Task: estimate the r²SCAN+rVV10 result for rubidium lanthanum samarium sulfide (Rb3La2SmS6) (space group C2/m).
Answer: distance to the next valence band 0.00 eV